compound  symmetry  case  theory  result
cubic GeV  P213  -  r2SCAN  Wad on α-Al2O3(0001) (r2SCAN) 0.72 J/m^2; excess energy per unit area of the interface with (0001)-oriented sapphire at the r²SCAN level 2.84 J/m^2; r2SCAN ratio of work of adhesion on sapphire(0001) to work of cohesion 0.21
orthorhombic BaMg5Tl2  Immm  partner: sapphire(0001), face: (0 1 1)  r2SCAN  Wad on α-Al2O3(0001) (r2SCAN) 1.03 J/m^2; r2SCAN ratio of work of adhesion on sapphire(0001) to work of cohesion 0.70
trigonal AgBi2Ni  P-3m1  -  r2SCAN  Wad on α-Al2O3(0001) (r2SCAN) 0.44 J/m^2; excess energy per unit area of the interface with (0001)-oriented sapphire at the r²SCAN level 2.08 J/m^2; r2SCAN ratio of work of adhesion on sapphire(0001) to work of cohesion 0.35
MoSi  P213  -  r2SCAN  Wad on α-Al2O3(0001) (r2SCAN) 0.93 J/m^2; excess energy per unit area of the interface with (0001)-oriented sapphire at the r²SCAN level 3.24 J/m^2; r2SCAN ratio of work of adhesion on sapphire(0001) to work of cohesion 0.20